Calculated properties

Task: estimate the DFT (PBEsol) result for monoclinic Ca3FeCu2O6 [C2/m, monoclinic].
Answer: mixing enthalpy with respect to P4/mmm CaCuO2 and P4/mmm CaFeO2 -22.78 meV atom⁻¹, polycrystalline Poisson's ratio ν (Hill average) 0.288, speed of sound (longitudinal, polycrystalline) 6.749 km s⁻¹, shear sound speed (polycrystalline) 3.684 km s⁻¹ and Debye temperature (elastic) 541.0 K